{"formula": "InGaAlN3", "sg": "I212121", "xc": "r²SCAN", "remark": "doubtful: a label or description may not fit the structure that was computed", "energy relative to the Pmm2 ordering with 60% unlike pairs [meV atom⁻¹]": -5.990}